DFT results

WTa3S6 (R3), uniaxially strained by +2.4% along [11-20], zero transverse strain by GGA-PBEsol -> near-Fermi-level density of states (DOS, window half-width ≈ 0.2 eV) 0.535 states/eV per atom, strain energy E_s 5.215 meV atom⁻¹, longitudinal stress in uniaxial tension (+) or compression (−) 3.942 GPa
Ga3CoSc3Ge2 (P-62m), under uniaxial strain of -1.5% in the [1-100] direction by AM05 -> near-Fermi-level density of states (DOS, window half-width ≈ 0.2 eV) 0.316 states/eV per atom
Cu4Zn2Pt (R3m) by r²SCAN+rVV10 -> near-Fermi-level density of states (DOS, window half-width ≈ 0.2 eV) 0.329 states/eV per atom
CaAu2Al (P63/mmc) by GGA-PBEsol -> near-Fermi-level density of states (DOS, window half-width ≈ 0.2 eV) 0.370 states/eV per atom
PbGeAs2 (I-42d), in the CdGeAs2 lattice by GGA-PBEsol -> near-Fermi-level density of states (DOS, window half-width ≈ 0.2 eV) 0.472 states/eV per atom
ScCaSb2 (I4/mmm), under biaxial strain of +1.2% in the (001) plane by r²SCAN+rVV10 -> near-Fermi-level density of states (DOS, window half-width ≈ 0.2 eV) 0.688 states/eV per atom, strain energy E_s 1.982 meV atom⁻¹, ⟨σ_∥⟩ (tension positive) 1.067 GPa
CePt2Zn3 (P6/mmm) by MS1 -> near-Fermi-level density of states (DOS, window half-width ≈ 0.2 eV) 1.013 states/eV per atom, spin polarization near the Fermi level 59.24 %, largest local magnetic moment (spin contribution) 0.718 μB
Bi2In3Au2 (Fmm2) by r²SCAN -> near-Fermi-level density of states (DOS, window half-width ≈ 0.2 eV) 0.418 states/eV per atom
Pt2NbSSe5 (P3m1) by r²SCAN -> near-Fermi-level density of states (DOS, window half-width ≈ 0.2 eV) 0.277 states/eV per atom
MoNbS4 (R3m) by HSE06+D3(BJ) -> near-Fermi-level density of states (DOS, window half-width ≈ 0.2 eV) 0.328 states/eV per atom
CrV4CN4 (I4mm) by GGA-PBEsol -> near-Fermi-level density of states (DOS, window half-width ≈ 0.2 eV) 0.642 states/eV per atom, spin polarization near the Fermi level -6.61 %, largest local magnetic moment (spin contribution) 1.987 μB
NiFe2Mn (P4/mmm), +1.6% (001) biaxial strain, out-of-plane dimension fixed by GGA-PBEsol (remark: doubtful) -> near-Fermi-level density of states (DOS, window half-width ≈ 0.2 eV) 1.043 states/eV per atom, mean magnitude of the group velocity on the Fermi surface 3.083 10⁵ m/s, spin polarization near the Fermi level 11.23 %, largest local magnetic moment (spin contribution) 1.999 μB, strain energy E_s 6.858 meV atom⁻¹, ⟨σ_∥⟩ (tension positive) 6.231 GPa
AuS (Fm-3m) by TPSS -> near-Fermi-level density of states (DOS, window half-width ≈ 0.2 eV) 0.447 states/eV per atom, mean magnitude of the group velocity on the Fermi surface 10.06 10⁵ m/s
Cu4Co3Ta3 (P3m1) by GGA-PBEsol -> near-Fermi-level density of states (DOS, window half-width ≈ 0.2 eV) 0.950 states/eV per atom, spin polarization near the Fermi level -39.80 %, largest local magnetic moment (spin contribution) 1.687 μB
Sn2Hg2TeSSe2 (Cm) by r²SCAN+rVV10 -> near-Fermi-level density of states (DOS, window half-width ≈ 0.2 eV) 0.212 states/eV per atom
MnSr3O (Pm-3m) by GGA-PBEsol -> near-Fermi-level density of states (DOS, window half-width ≈ 0.2 eV) 0.943 states/eV per atom, Voigt–Reuss–Hill shear modulus 24.12 GPa, Young's modulus E in the Hill approximation 59.61 GPa, C11 60.63 GPa, C12 26.03 GPa, C44 30.15 GPa